Calculated properties

Q: What does r2SCAN give for the (111) surface of SnTcO4 [I41md]?
A: The surface energy is 1.67 J/m².

Q: What does r2SCAN+rVV10 give for the (10-1) surface of Fr3KPt2BiSb3 [Pm]?
A: The surface energy is 0.26 J/m².

Task: estimate the r2SCAN result for the (01-13) surface of Ba3Sn4Ge2 [P-3m1].
Answer: surface energy 0.49 J/m²

Q: What does r2SCAN+rVV10 give for the (101) face of LiGeTe2 [P2/m]?
A: The surface energy is 0.41 J/m².

Task: estimate the r2SCAN result for the (100) face of Mn14CoGe [Pm-3m].
Answer: surface energy 1.48 J/m²

Q: What does r2SCAN give for the (10-12) surface of YRhSb [P63mc]?
A: The surface energy is 0.97 J/m².

Q: What does PBEsol give for the (102) face of BaCoZnAs2 [I-4m2]?
A: The surface energy is 0.69 J/m².

Task: estimate the r2SCAN result for the (101) face of SbO2 [C2].
Answer: surface energy 0.55 J/m²

Q: What does r2SCAN give for the (211) surface of Pb2ZrTiO6 [I4mm] (remark: perhaps lowered by a distortion)?
A: The surface energy is 0.96 J/m².

Q: What does r2SCAN give for the (001) face of Mn6Zn2CN [P4/mmm]?
A: The surface energy is 1.34 J/m².

When Si3N4 (phase not stated) is measured, the mean surface energy is 1.8 J/m² (clean powder).
Task: estimate the r2SCAN result for the (310) face of γ-Si3N4 [Fd-3m].
Answer: surface energy 3.06 J/m²

Task: estimate the PBEsol result for the (103) surface of LaFe2Si2 [I4/mmm] (no spin).
Answer: surface energy 1.84 J/m²